formula; space group; functional; remark; alloy formation enthalpy from the R-3m parent compounds SrIn₂P₂ and BaIn₂P₂ [meV per atom]
BaSrIn₄P₄; P2/m, monoclinic; r²SCAN0; doubtful: it includes the strain energy of another functional's geometry; 4.766